Computed values

We ran r²SCAN on Al in place of Ge or Si at the interface of PtSi(110) on Si0.5Ge0.5(111) (1.25×10¹⁴ per cm²) (remark: an idealized interface; this method failed its lab check) and found that its impurity energy on the Si sublattice in the fourth atomic plane of PtSi, referenced to the principal interfacial site is 0.00 eV and its E$_{rel}$ (Si site, PtSi interior, main interface site = 0) is -0.09 eV.
We ran r²SCAN on hydrogen on an interstitial interface site of a NiGe(001) film on Ge(001) (1.03×10¹⁴ per cm²) (remark: the contact is strongly strained; an idealized interface; this method failed its lab check) and found that its E$_{rel}$ of an interstitial in bulk Ge vs. the main interface site is 1.65 eV, its interfacial interstitial energy relative to the main interface site is 0.00 eV and its E(interstitial in NiGe bulk) − E(main interface site) is 0.84 eV.
When C_Ge at the TiGe$_2$(010)/Ge(001) interface (1.24×10¹⁴ per cm²) is calculated with HSE06 (remark: another sort of site lies lower; the contact is strongly strained; an idealized interface; the same calculation in r2SCAN failed its lab check), the energy change on moving the impurity from the main interface site to a substitutional site in the germanium interior is 1.92 eV, the dopant energy on the Ge lattice site in the third Ge atomic layer from the interface, relative to the primary interface site is 1.23 eV, the relative energy when substituting for Ge in the first TiGe$_2$ atomic layer (main interface site = 0) is 0.00 eV and the E$_{rel}$ (Ge site, TiGe$_2$ interior, main interface site = 0) is 2.98 eV.
We ran r²SCAN on H as an interstitial at the interface of SiO2 on Si(110), abrupt model (1.59×10¹⁴ per cm²) (remark: another sort of site lies lower; a nearly equal site gives another shift; energies inside the oxide are probably several eV too high; an idealized interface; this method failed its lab check) and found that its E$_{rel}$ of an interstitial in bulk Si vs. the main interface site is 0.22 eV, its interfacial interstitial energy relative to the main interface site is 0.00 eV, its relative energy of the impurity substituting for O at the interface, referenced to the main interface site is -1.22 eV, its E$_{rel}$ (O site, SiO$_2$ interior, main interface site = 0) is 0.81 eV and its E(interstitial in SiO$_2$ bulk) − E(main interface site) is 0.87 eV.
When interfacial H interstitial, Ti$_5$Si$_3$(0001) on Si$_{0.5}$Ge$_{0.5}$(111) (1.88×10¹⁴ per cm²) is calculated with r²SCAN (remark: the contact is strongly strained; an idealized interface; this method failed its lab check), the E(interstitial in Si$_{0.5}$Ge$_{0.5}$ bulk) − E(main interface site) is 1.54 eV, the interfacial interstitial energy relative to the main interface site is 0.00 eV and the E(interstitial in Ti$_5$Si$_3$ bulk) − E(main interface site) is -0.69 eV.
When substitutional Hf at the SiO$_2$/Si(111) interface, Si site, abrupt interface model (1.95×10¹⁴ per cm²) is calculated with r²SCAN (remark: a nearly equal site gives another shift; energies inside the oxide are probably several eV too high; a lone dopant may differ; an idealized interface; this method failed its lab check), the energy change on moving the impurity from the main interface site to a substitutional site in the silicon interior is 3.98 eV, the energy at the substitutional site in the sixth Si atomic layer relative to the main interface site is 3.96 eV, the dopant energy on the Si lattice site in the third Si atomic layer from the interface, relative to the primary interface site is 3.66 eV, the relative energy E$_{rel}$ on a lattice site in the 1st atomic plane of Si (main interface site taken as zero) is 2.32 eV, the relative energy of the impurity substituting for Si at the interface, referenced to the main interface site is 0.00 eV and the E$_{rel}$ (Si site, SiO$_2$ interior, main interface site = 0) is 0.67 eV.
We ran HSE06 on As in place of Si at the interface of ZrSi2(010) on Si(001) (1.69×10¹⁴ per cm²) (remark: the contact is strongly strained; an idealized interface; the same calculation in r2SCAN failed its lab check) and found that its energy change on moving the impurity from the main interface site to a substitutional site in the silicon interior is 0.77 eV, its dopant energy on the Si lattice site in the third Si atomic layer from the interface, relative to the primary interface site is 0.52 eV, its solute energy relative to the main interface site (substituted for Si, second atomic layer on the ZrSi$_2$ side) is 0.00 eV, its site energy for Si-site substitution in the third atomic plane of ZrSi$_2$ (referenced to the main interfacial site) is 0.08 eV and its E$_{rel}$ (Si site, ZrSi$_2$ interior, main interface site = 0) is -0.14 eV.
We ran r²SCAN on Pt_Ni substitutional defect at the interface between NiSi(010) and Si(001) (1.69×10¹⁴ per cm²) (remark: an idealized interface; this method failed its lab check) and found that its energy change on moving the impurity from the main interface site to a substitutional site in the silicon interior is 1.96 eV, its solute energy relative to the main interface site (substituted for Ni, second atomic layer on the NiSi side) is 0.00 eV, its site energy for Ni-site substitution in the third atomic plane of NiSi (referenced to the main interfacial site) is 0.53 eV and its E$_{rel}$ (Ni site, NiSi interior, main interface site = 0) is 0.53 eV.
When Be in place of Al or In at the interface of In0.5Al0.5As on InP(001) (1.43×10¹⁴ per cm²) is calculated with r²SCAN, the E$_{rel}$ (In site, InP interior, main interface site = 0) is 0.12 eV, the E(In site, 7th InP atomic layer) − E(main interface site) is 0.11 eV, the site energy for In-site substitution in the third atomic plane of InP (referenced to the main interfacial site) is 0.06 eV, the relative energy when substituting for In in the first InP atomic layer (main interface site = 0) is 0.02 eV, the solute energy relative to the main interface site (substituted for Al, second atomic layer on the In$_{0.5}$Al$_{0.5}$As side) is 0.00 eV and the E$_{rel}$ (In site, In$_{0.5}$Al$_{0.5}$As interior, main interface site = 0) is 0.12 eV.
When magnesium substituted for gallium or indium at the interface between In$_{0.25}$Ga$_{0.75}$N and the GaN(0001) substrate (2.85×10¹⁴ per cm²) is calculated with r²SCAN, the E$_{rel}$ (Ga site, GaN interior, main interface site = 0) is 0.10 eV, the energy on the Ga site in the fifth atomic layer of GaN relative to the main interface site is 0.10 eV, the site energy for Ga-site substitution in the third atomic plane of GaN (referenced to the main interfacial site) is 0.08 eV, the relative energy when substituting for Ga in the first GaN atomic layer (main interface site = 0) is 0.00 eV, the solute energy relative to the main interface site (substituted for Ga, second atomic layer on the In$_{0.25}$Ga$_{0.75}$N side) is 0.05 eV and the solute energy relative to the main interface site (substituted for In, second atomic layer on the In$_{0.25}$Ga$_{0.75}$N side) is 0.00 eV.
When Se_Ge at the PdGe(001)/Ge(111) interface (1.2×10¹⁴ per cm²) is calculated with r²SCAN (remark: an idealized interface; this method failed its lab check), the E$_{rel}$ (Ge site, PdGe interior, main interface site = 0) is 1.36 eV.
When SiO$_2$/4H-SiC(0001) interface with P on the Si site (1.74×10¹⁴ per cm²) is calculated with r²SCAN (remark: energies inside the oxide are probably several eV too high; an idealized interface; this method failed its lab check), the substitutional site energy on the Si site in the interior of 4H-SiC, relative to the main interface site is 0.09 eV, the energy of the impurity substituting for Si in the fifth atomic layer of 4H-SiC, relative to the main interface site is 0.05 eV, the E$_{rel}$ (X_Si, layer 3 of 4H-SiC) vs. main interface site is 0.00 eV, the relative energy of the substitutional impurity on the Si site in the 1st atomic layer of 4H-SiC (main interface site = 0) is 0.64 eV and the E$_{rel}$ (Si site, SiO$_2$ interior, main interface site = 0) is 2.74 eV.
When B in place of Ga or In at the interface of In0.25Ga0.75As on GaAs(001) (1.56×10¹⁴ per cm²) is calculated with r²SCAN, the E$_{rel}$ (Ga site, GaAs interior, main interface site = 0) is 0.08 eV, the E(Ga site, 7th GaAs atomic layer) − E(main interface site) is 0.07 eV, the site energy for Ga-site substitution in the third atomic plane of GaAs (referenced to the main interfacial site) is 0.00 eV, the relative energy when substituting for Ga in the first GaAs atomic layer (main interface site = 0) is 0.09 eV, the solute energy relative to the main interface site (substituted for In, second atomic layer on the In$_{0.25}$Ga$_{0.75}$As side) is 0.10 eV and the solute energy relative to the main interface site (substituted for Ga, second atomic layer on the In$_{0.25}$Ga$_{0.75}$As side) is 0.01 eV.
When Sn in place of Si at the interface of Ti5Si3(0001) on Si(111) (1.95×10¹⁴ per cm²) is calculated with r²SCAN (remark: another sort of site lies lower; the contact is strongly strained; a lone dopant may differ; an idealized interface; this method failed its lab check), the E$_{rel}$ (Ti site, Ti$_5$Si$_3$ interior, main interface site = 0) is 0.78 eV.
We ran r²SCAN on interstitial O at the Si$_{0.75}$Ge$_{0.25}$/Si(001) interface (1.69×10¹⁴ per cm²) (remark: the alloy is an ordered stand-in; a nearly equal site gives another shift) and found that its E$_{rel}$ of an interstitial in bulk Si vs. the main interface site is 0.05 eV, its interfacial interstitial energy relative to the main interface site is 0.00 eV and its E(interstitial in Si$_{0.75}$Ge$_{0.25}$ bulk) − E(main interface site) is -0.03 eV.
When Si(111)/NiSi$_2$(111) heterointerface of type B with C atoms occupying Si sites (1.95×10¹⁴ per cm²) is calculated with r²SCAN (remark: another sort of site lies lower; a lone dopant may differ; an idealized interface; this method failed its lab check), the E$_{rel}$ (Ni site, NiSi$_2$ interior, main interface site = 0) is 1.59 eV and the E$_{rel}$ (Si site, NiSi$_2$ interior, main interface site = 0) is 2.16 eV.
When antimony occupying germanium or silicon sites at the interface of silicon grown on (001)-oriented Si$_{0.75}$Ge$_{0.25}$ (1.66×10¹⁴ per cm²) is calculated with r²SCAN (remark: the alloy is an ordered stand-in), the relative energy when substituting for Si in the first Si$_{0.75}$Ge$_{0.25}$ atomic layer (main interface site = 0) is 0.03 eV, the dopant energy on the Si lattice site in the second Si atomic layer from the interface, relative to the primary interface site is 0.01 eV and the energy change on moving the impurity from the main interface site to a substitutional site in the silicon interior is 0.01 eV.
When Mg in place of Ge or Si at the interface of Si0.75Ge0.25 on Si(110) (1.19×10¹⁴ per cm²) is calculated with HSE06 (remark: another sort of site lies lower; the alloy is an ordered stand-in), the energy change on moving the impurity from the main interface site to a substitutional site in the silicon interior is 0.26 eV, the interfacial interstitial energy relative to the main interface site is 0.02 eV, the relative energy when substituting for Si in the first Si$_{0.75}$Ge$_{0.25}$ atomic layer (main interface site = 0) is 0.01 eV, the solute energy relative to the main interface site (substituted for Si, second atomic layer on the Si$_{0.75}$Ge$_{0.25}$ side) is 0.00 eV and the E$_{rel}$ (Si site, Si$_{0.75}$Ge$_{0.25}$ interior, main interface site = 0) is -0.04 eV.
We ran r²SCAN on Pd_Ti substitutional defect at the interface between TiSi(010) and Si(110) (1.59×10¹⁴ per cm²) (remark: another sort of site lies lower; a nearly equal site gives another shift; the contact is strongly strained; an idealized interface; this method failed its lab check) and found that its E$_{rel}$ of an interstitial in bulk Si vs. the main interface site is 1.29 eV, its relative energy E$_{rel}$ on a lattice site in the 1st atomic plane of Si (main interface site taken as zero) is -0.78 eV, its solute energy relative to the main interface site (substituted for Ti, second atomic layer on the TiSi side) is 0.00 eV, its site energy for Ti-site substitution in the third atomic plane of TiSi (referenced to the main interfacial site) is 0.52 eV and its E$_{rel}$ (Ti site, TiSi interior, main interface site = 0) is 0.75 eV.
We ran r²SCAN on As_Ge at the NiGe(010)/Ge(001) interface (1.55×10¹⁴ per cm²) (remark: an idealized interface; this method failed its lab check) and found that its E$_{rel}$ (Ge site, NiGe interior, main interface site = 0) is 0.20 eV.
When Hf_Ti substitutional defect at the interface between TiSi(101) and Si(001) (1.69×10¹⁴ per cm²) is calculated with r²SCAN (remark: an idealized interface; this method failed its lab check), the energy change on moving the impurity from the main interface site to a substitutional site in the silicon interior is 3.88 eV, the relative energy when substituting for Ti in the first TiSi atomic layer (main interface site = 0) is 0.12 eV, the solute energy relative to the main interface site (substituted for Ti, second atomic layer on the TiSi side) is 0.23 eV, the site energy for Ti-site substitution in the third atomic plane of TiSi (referenced to the main interfacial site) is 0.00 eV and the E$_{rel}$ (Ti site, TiSi interior, main interface site = 0) is 0.02 eV.
We ran r²SCAN on PtSi(110) contact on Si$_{0.5}$Ge$_{0.5}$(111) with Ga at the Ge or Si site of the interface (1.25×10¹⁴ per cm²) (remark: an idealized interface; this method failed its lab check) and found that its impurity energy on the Si sublattice in the fourth atomic plane of PtSi, referenced to the principal interfacial site is 0.00 eV and its E$_{rel}$ (Si site, PtSi interior, main interface site = 0) is -0.09 eV.
When Cl interstitial at the Er$_3$Si$_5$(11$\bar{2}$1)/Si(001) interface (1.69×10¹⁴ per cm²) is calculated with HSE06 (remark: another sort of site lies lower; a nearly equal site gives another shift; a lone dopant may differ; an idealized interface; the same calculation in r2SCAN failed its lab check), the E$_{rel}$ of an interstitial in bulk Si vs. the main interface site is 3.89 eV, the interfacial interstitial energy relative to the main interface site is 0.00 eV and the E(interstitial in Er$_3$Si$_5$ bulk) − E(main interface site) is 2.20 eV.
We ran r²SCAN on C_Si at the TiSi(111)/Si(001) interface (1.12×10¹⁴ per cm²) (remark: another sort of site lies lower; an idealized interface; this method failed its lab check) and found that its energy change on moving the impurity from the main interface site to a substitutional site in the silicon interior is 1.08 eV, its ΔE (substituting for Si in Si atomic layer 7, with respect to the main interfacial site) is 0.98 eV, its dopant energy on the Si lattice site in the third Si atomic layer from the interface, relative to the primary interface site is 0.28 eV, its dopant energy on the Si lattice site in the second Si atomic layer from the interface, relative to the primary interface site is 0.07 eV, its relative energy E$_{rel}$ on a lattice site in the 1st atomic plane of Si (main interface site taken as zero) is 0.99 eV and its relative energy when substituting for Si in the first TiSi atomic layer (main interface site = 0) is 0.00 eV.
We ran HSE06 on Cl interstitial at the TiSi(111)/Si(001) interface (1.12×10¹⁴ per cm²) (remark: another sort of site lies lower; a lone dopant may differ; an idealized interface; the same calculation in r2SCAN failed its lab check) and found that its E$_{rel}$ of an interstitial in bulk Si vs. the main interface site is 3.10 eV, its interfacial interstitial energy relative to the main interface site is 0.00 eV, its relative energy of the impurity substituting for Si at the interface, referenced to the main interface site is -0.37 eV and its E(interstitial in TiSi bulk) − E(main interface site) is 4.95 eV.
When Ge in place of Si at the interface of NiSi2(001) on Si(001) (1.69×10¹⁴ per cm²) is calculated with HSE06 (remark: an idealized interface; the same calculation in r2SCAN failed its lab check), the energy change on moving the impurity from the main interface site to a substitutional site in the silicon interior is 0.00 eV, the dopant energy on the Si lattice site in the third Si atomic layer from the interface, relative to the primary interface site is 0.00 eV and the E$_{rel}$ (Si site, NiSi$_2$ interior, main interface site = 0) is 0.48 eV.
When C54-TiSi$_2$(111) contact on Si(001) with N_Si at the interface (1.12×10¹⁴ per cm²) is calculated with r²SCAN (remark: another sort of site lies lower; an idealized interface; this method failed its lab check), the E$_{rel}$ of an interstitial in bulk Si vs. the main interface site is 2.35 eV, the energy change on moving the impurity from the main interface site to a substitutional site in the silicon interior is 2.49 eV, the ΔE (substituting for Si in Si atomic layer 7, with respect to the main interfacial site) is 2.35 eV, the dopant energy on the Si lattice site in the third Si atomic layer from the interface, relative to the primary interface site is 0.88 eV, the relative energy of the impurity substituting for Si at the interface, referenced to the main interface site is 0.47 eV and the interfacial interstitial energy relative to the main interface site is -0.07 eV.
We ran r²SCAN on Al in place of Ga or In at the interface of In0.25Ga0.75As on GaAs(001) (1.56×10¹⁴ per cm²) and found that its E$_{rel}$ (Ga site, In$_{0.25}$Ga$_{0.75}$As interior, main interface site = 0) is 0.00 eV.
When P in place of Si at the interface of SiO2 on Si(111), graded model (1.95×10¹⁴ per cm²) is calculated with r²SCAN (remark: a nearly equal site gives another shift; energies inside the oxide are probably several eV too high; an idealized interface; this method failed its lab check), the E$_{rel}$ (O site, SiO$_2$ interior, main interface site = 0) is 1.06 eV.
We ran HSE06 on As_Si at the TiSi(111)/Si(001) interface (1.12×10¹⁴ per cm²) (remark: an idealized interface; the same calculation in r2SCAN failed its lab check) and found that its energy change on moving the impurity from the main interface site to a substitutional site in the silicon interior is 0.95 eV, its dopant energy on the Si lattice site in the third Si atomic layer from the interface, relative to the primary interface site is 0.35 eV, its solute energy relative to the main interface site (substituted for Si, second atomic layer on the TiSi side) is 0.00 eV and its E$_{rel}$ (Si site, TiSi interior, main interface site = 0) is 0.63 eV.
We ran r²SCAN on In in place of Ge or Si at the interface of PtSi(110) on Si0.5Ge0.5(111) (1.25×10¹⁴ per cm²) (remark: an idealized interface; this method failed its lab check) and found that its site energy for Si-site substitution in the third atomic plane of PtSi (referenced to the main interfacial site) is 0.00 eV, its impurity energy on the Si sublattice in the fourth atomic plane of PtSi, referenced to the principal interfacial site is 0.16 eV and its E$_{rel}$ (Si site, PtSi interior, main interface site = 0) is 0.32 eV.
We ran HSE06 on substitutional Pt on the Au site at the Au(001)/β-Ga$_2$O$_3$(100) interface (2.83×10¹⁴ per cm²) (remark: an idealized interface; the same calculation in r2SCAN failed its lab check on Si and Ge) and found that its dopant energy on the Au lattice site in the second Au atomic layer from the interface, relative to the primary interface site is 0.00 eV and its energy change on moving the impurity from the main interface site to a substitutional site in the gold interior is -0.07 eV.